Task: estimate the PBE0-D3(BJ)/SMD//B3LYP-D4 result for the aqueous cleavage of the Si-O bond of Si-OH at a corner of the cage Si4O6, whose other corners bear H (a cluster model of SiO2) by OH⁻ (+3 explicit H2O, 1 M etchant, associative route, 2nd alternative to the lowest route found) (remark: this method missed its lab check).
Answer: maximum Gibbs energy rise from the reactants or any minimum to a later transition state at 25 °C 67.0 kJ/mol

Q: What does LC-ωPBE-D3(BJ)/SMD//B3LYP-D4 give for the aqueous cleavage of the As-O bond of As(OH)2-OAs(OH)2 (a cluster model of the native oxide of a III-V compound of As) by OH⁻ (3 extra explicit H2O, [etchant] = 1 M, associative pathway) (remark: this method missed its lab check)?
A: The maximum Gibbs energy rise from the reactants or any minimum to a later transition state at 25 °C is 50.9 kJ/mol and the log10 of the Eyring rate constant per bond (s⁻¹) at 25 °C and 1 M etchant is 3.9.

Task: estimate the LC-ωPBE-D3(BJ)/SMD//B3LYP-D4 result for the aqueous cleavage of the Si-Si bond of SiH(OH)-Si on an edge of a ten-atom cage cut from silicon and capped with H, as on a (100) face (a cluster model of silicon) by F⁻ with NH4⁺ (3 further explicit waters, etchant at 1 mol/L, its parts already together, associative path) (remark: this method missed its lab check; B3LYP-D4 and ωB97M-V disagree, so the saddle may be misplaced).
Answer: maximum Gibbs energy rise from the reactants or any minimum to a later transition state at 25 °C 68.0 kJ/mol and base-10 logarithm of the per-bond Eyring rate in s⁻¹ at 25 °C and a pre-associated etchant concentration of 1 mol L⁻¹ 0.9

Q: What does LC-ωPBE-D3(BJ)/SMD//B3LYP-D4 give for the aqueous cleavage of the Si-Si bond of SiH(OSiH3)(SiH3)-SiH3 (a cluster model of silicon's native oxide) by HF2⁻ with NH4⁺ (associative mechanism, 3 additional explicit waters, preformed etchant complex at 1 mol/L) (remark: this method missed its lab check; B3LYP-D4 and ωB97M-V disagree, so the saddle may be misplaced)?
A: The maximum Gibbs energy rise from the reactants or any minimum to a later transition state at 25 °C is 96.5 kJ/mol and the base-10 logarithm of the per-bond Eyring rate in s⁻¹ at 25 °C and a pre-associated etchant concentration of 1 mol L⁻¹ is -4.1.

Q: What does PBE0-D3(BJ)/SMD//B3LYP-D4 give for the reaction Si(CH3)(NH2)2-NHSiH3 + HF + H3PO4 (aq, Si-N cleavage, SiCN cluster model) (associative mechanism, 3 additional explicit waters, preformed etchant complex at 1 mol/L) (remark: this method missed its lab check; probably overstates the barrier, as another protonated group would leave first; another of the molecules may react from a side branch more easily; ωB97M-V's Si-N barriers are far below those from measured etch rates)?
A: The maximum Gibbs energy rise from the reactants or any minimum to a later transition state at 25 °C is 43.7 kJ/mol and the base-10 logarithm of the per-bond Eyring rate in s⁻¹ at 25 °C and a pre-associated etchant concentration of 1 mol L⁻¹ is 5.1.

Task: estimate the ωB97M-V/SMD//B3LYP-D4 result for the aqueous cleavage of the Si-H bond of Si-H on the dimer of a nine-atom cage cut from Si(100) and capped with H (a cluster model of silicon) by water (helped by NH3) (3 extra explicit H2O, [etchant] = 1 M, associative pathway) (remark: this method missed its lab check).
Answer: maximum Gibbs energy rise from the reactants or any minimum to a later transition state at 25 °C 108.4 kJ/mol, log10 of the Eyring rate constant per bond (s⁻¹) at 25 °C and 1 M etchant -6.2 and log10 of the dilute-limit bimolecular TST rate constant per bond in M⁻¹ s⁻¹ at 25 °C -6.2

Task: estimate the ωB97M-V/SMD//B3LYP-D4 result for Si nitride Si-N bond cleavage by H2PO4⁻ (Si(NH2)2(OH)-N(SiH3)2 cluster, aqueous phase) (3 additional explicit waters, etchant concentration 1 mol/L, associative mechanism, alternative to the lowest-energy path located) (remark: this method missed its lab check; ωB97M-V's Si-N barriers are far below those from measured etch rates).
Answer: maximum Gibbs energy rise from the reactants or any minimum to a later transition state at 25 °C 35.9 kJ/mol

Task: estimate the DLPNO-CCSD(T)/CBS//B3LYP-D4 plus ωB97M-V/SMD solvation result for OH⁻ attack on Si(SiH3)3–Cl (molecular model of silicon after a halogen etch) in water with rupture of the Si–Cl bond (3 extra explicit H2O, [etchant] = 1 M, direct route, no adduct) (remark: this method missed its lab check).
Answer: maximum Gibbs energy rise from the reactants or any minimum to a later transition state at 25 °C 44.1 kJ/mol and log10 of the Eyring rate constant per bond (s⁻¹) at 25 °C and 1 M etchant 5.1

Q: What does LC-ωPBE-D3(BJ)/SMD//B3LYP-D4 give for the aqueous-phase HBr attack that cleaves the Al–O bond of the Al-silicate model cluster Al(OH)2(H2O)-OSi(OH)3 (pathway with the new ligand coordinating to the metal first, 3 additional explicit waters, preformed etchant complex at 1 mol/L) (remark: this method missed its lab check; the metal has fewer neighbors than in many solids, so may react far more easily than its film; the metal may hold too few waters; ωB97M-V's barriers on metals are below measured ones; forms with a further bridge, which can be much lower, were left out)?
A: The maximum Gibbs energy rise from the reactants or any minimum to a later transition state at 25 °C is 62.8 kJ/mol and the base-10 logarithm of the per-bond Eyring rate in s⁻¹ at 25 °C and a pre-associated etchant concentration of 1 mol L⁻¹ is 1.8.

Q: What does ωB97M-V/SMD//B3LYP-D4 give for HF-induced Ge-Ge bond breaking in Ge(GeH3)(OH)2-GeH3 (a germanium cluster model) in water (6 extra explicit H2O, [etchant] = 1 M, associative pathway) (remark: this method missed its lab check; ωB97M-V's barriers for Ge and SiGe are far above those from measured etch rates)?
A: The maximum Gibbs energy rise from the reactants or any minimum to a later transition state at 25 °C is 125.0 kJ/mol, the log10 of the Eyring rate constant per bond (s⁻¹) at 25 °C and 1 M etchant is -9.1 and the log10 of the dilute-limit bimolecular TST rate constant per bond in M⁻¹ s⁻¹ at 25 °C is -9.1.

Task: estimate the r2SCAN-D4/SMD//B3LYP-D4 result for the breaking of the Zr-O bond in a cluster model of ZrO2, Zr(OH)2F-OZr(OH)3, on reaction with HF in the aqueous phase (3 additional explicit H₂O, etchant at 1 mol L⁻¹, path starting with binding of the new group at the metal center) (remark: this method missed its lab check; the metal has fewer neighbors than in many solids, so may react far more easily than its film; the metal may hold too few waters; ωB97M-V's barriers on metals are below measured ones; forms with a further bridge, which can be much lower, were left out).
Answer: maximum Gibbs energy rise from the reactants or any minimum to a later transition state at 25 °C 44.5 kJ/mol and log10 of the Eyring rate constant per bond (s⁻¹) at 25 °C and 1 M etchant 5.0

Q: What does LC-ωPBE-D3(BJ)/SMD//B3LYP-D4 give for the aqueous cleavage of the Si-O bond of Si(OH)3-OB(OH)3⁻ (a cluster model of borosilicate glass) by H2PO4⁻ (3 further explicit waters, etchant at 1 mol/L, an alternative to the lowest path found, associative path) (remark: this method missed its lab check; continuum solvation is poor at so high a charge)?
A: The maximum Gibbs energy rise from the reactants or any minimum to a later transition state at 25 °C is 56.7 kJ/mol.

Task: estimate the ωB97M-V/C-PCM//B3LYP-D4 result for NH3-assisted hydrolysis of the Si–N bond in the silicon oxynitride cluster model Si(OSiH3)3-NHSiH3 in aqueous solution (3 extra explicit H2O, [etchant] = 1 M, associative pathway) (remark: this method missed its lab check; ωB97M-V's Si-N barriers are far below those from measured etch rates).
Answer: maximum Gibbs energy rise from the reactants or any minimum to a later transition state at 25 °C 67.3 kJ/mol and log10 of the Eyring rate constant per bond (s⁻¹) at 25 °C and 1 M etchant 1.0

Task: estimate the LC-ωPBE-D3(BJ)/SMD//B3LYP-D4 result for Si nitride Si-N bond cleavage by HF2⁻ (SiF3-N(SiH3)2 cluster, aqueous phase) (microsolvated with 1 extra H2O, 1 mol·L⁻¹ etchant, associative (via adduct)) (remark: this method missed its lab check; with so few waters the barrier may be far off; ωB97M-V's Si-N barriers are far below those from measured etch rates).
Answer: maximum Gibbs energy rise from the reactants or any minimum to a later transition state at 25 °C 49.4 kJ/mol and log10 of the Eyring rate constant per bond (s⁻¹) at 25 °C and 1 M etchant 4.1

Q: What does LC-ωPBE-D3(BJ)/SMD//B3LYP-D4 give for the Sn(OH)3-NHSn(OH)3 + H2O reaction (aq, Sn–N cleavage, cluster model of oxidized Sn nitride surface) (microsolvated by 3 additional waters, hydrolysis in pure water) (remark: this method missed its lab check; the metal has fewer neighbors than in many solids, so may react far more easily than its film; the metal may hold too few waters; ωB97M-V's barriers on metals are below measured ones; forms with a further bridge, which can be much lower, were left out)?
A: The maximum Gibbs energy rise from the reactants or any minimum to a later transition state at 25 °C is 70.6 kJ/mol and the log₁₀(k_TST/s⁻¹) per bond (pure H₂O, 25 °C) is 0.4.

Q: What does ωB97M-V/SMD//B3LYP-D4 give for Si-O scission by HF2⁻(aq) in SiF3-OHf(OH)3 (Hf silicate cluster) (3 extra explicit H2O, [etchant] = 1 M, associative pathway) (remark: this method missed its lab check; the metal has fewer neighbors than in many solids, so may react far more easily than its film; the metal may hold too few waters; forms with a further bridge, which can be much lower, were left out)?
A: The maximum Gibbs energy rise from the reactants or any minimum to a later transition state at 25 °C is 55.9 kJ/mol and the log10 of the Eyring rate constant per bond (s⁻¹) at 25 °C and 1 M etchant is 3.0.

Q: What does r2SCAN-D4/SMD//B3LYP-D4 give for the Cd(OH)(H2O)2-TeH + Br2 reaction in water (Cd–Te bond oxidation, cluster model of CdTe) (3 addl. explicit H2O, 1 M etchant, alt. path (not lowest found), stepwise oxidation) (remark: this method missed its lab check; rough, as a constrained structure stands in for a saddle; the vibrations don't confirm a saddle; the metal has fewer neighbors than in many solids, so may react far more easily than its film; the metal may hold too few waters; ωB97M-V's barriers on metals are below measured ones)?
A: The maximum Gibbs energy rise from the reactants or any minimum to a later transition state at 25 °C is 14.9 kJ/mol.

Q: What does PBE0-D3(BJ)/SMD//B3LYP-D4 give for the wet chemical oxidation of the Ge-Si bond in SiGe (cluster model GeH3-SiH3) by ClO⁻ in water (single-step oxidation in 1 M etchant, 3 extra water molecules treated explicitly) (remark: this method missed its lab check; only the oxidant's O transfer was searched, and its Cl transfer may be much faster; ωB97M-V's barriers for Ge and SiGe are far above those from measured etch rates)?
A: The maximum Gibbs energy rise from the reactants or any minimum to a later transition state at 25 °C is 54.0 kJ/mol and the log10 of the Eyring rate constant per bond (s⁻¹) at 25 °C and 1 M etchant is 3.3.

Q: What does ωB97M-V/SMD//B3LYP-D4 give for aqueous-phase Si–Sb bond cleavage of Si(OH)3–SbH2 by the OH⁻ anion (cluster model of Si doped with Sb) (3 extra explicit H2O, [etchant] = 1 M, associative pathway) (remark: this method missed its lab check)?
A: The maximum Gibbs energy rise from the reactants or any minimum to a later transition state at 25 °C is 51.2 kJ/mol, the log10 of the Eyring rate constant per bond (s⁻¹) at 25 °C and 1 M etchant is 3.8 and the log10 of the dilute-limit bimolecular TST rate constant per bond in M⁻¹ s⁻¹ at 25 °C is 6.2.

Task: estimate the ωB97M-V/SMD//B3LYP-D4 result for neutral aqueous hydrolysis of TaO(OH)2–OTaO(OH)2 (a cluster mimicking Ta2O5) at the Ta–O bond (hydrolysis route, +1 explicit H2O, neat water) (remark: this method missed its lab check; rough, as its top isn't a saddle; the metal has fewer neighbors than in many solids, so may react far more easily than its film; the metal may hold too few waters; ωB97M-V's barriers on metals are below measured ones; forms with a further bridge, which can be much lower, were left out).
Answer: maximum Gibbs energy rise from the reactants or any minimum to a later transition state at 25 °C 58.1 kJ/mol and log₁₀(k_TST/s⁻¹) per bond (pure H₂O, 25 °C) 2.6

Task: estimate the DLPNO-CCSD(T)/CBS//B3LYP-D4 plus ωB97M-V/SMD solvation result for the aqueous cleavage of the Si-H bond of Si(SiH3)3-H (a cluster model of silicon) by HF (2 further explicit waters, etchant at 1 mol/L, associative path) (remark: this method missed its lab check).
Answer: maximum Gibbs energy rise from the reactants or any minimum to a later transition state at 25 °C 150.0 kJ/mol and log10 of the Eyring rate constant per bond (s⁻¹) at 25 °C and 1 M etchant -13.5

Q: What does ωB97M-V/SMD//B3LYP-D4 give for the aqueous cleavage of the Si-C bond of Si(OH)F2-CH2SiH3 (a cluster model of SiC or SiCO) by water (helped by NH3) (3 extra explicit H2O, [etchant] = 1 M, associative pathway) (remark: this method missed its lab check)?
A: The maximum Gibbs energy rise from the reactants or any minimum to a later transition state at 25 °C is 136.8 kJ/mol, the log10 of the Eyring rate constant per bond (s⁻¹) at 25 °C and 1 M etchant is -11.2 and the log10 of the dilute-limit bimolecular TST rate constant per bond in M⁻¹ s⁻¹ at 25 °C is -10.1.

Task: estimate the ωB97M-V/C-PCM//B3LYP-D4 result for Ge-Ge bond cleavage by F⁻ in the germanium cluster model Ge(GeH3)(OH)2-GeH3 in water (no extra explicit H2O, [etchant] = 1 M, associative mechanism) (remark: this method missed its lab check; with so few waters the barrier may be far off; ωB97M-V's barriers for Ge and SiGe are far above those from measured etch rates).
Answer: maximum Gibbs energy rise from the reactants or any minimum to a later transition state at 25 °C 73.6 kJ/mol and log10 of the Eyring rate constant per bond (s⁻¹) at 25 °C and 1 M etchant -0.1

Q: What does PBE0-D3(BJ)/SMD//B3LYP-D4 give for the aqueous cleavage of the Si-C bond of SiH-CH2 at a corner of the cage Si4(CH2)6, whose other corners bear H (a cluster model of SiC) by HF2⁻ (3 further explicit waters, etchant at 1 mol/L, direct path with no adduct) (remark: this method missed its lab check)?
A: The maximum Gibbs energy rise from the reactants or any minimum to a later transition state at 25 °C is 167.7 kJ/mol and the log10 of the Eyring rate constant per bond (s⁻¹) at 25 °C and 1 M etchant is -16.6.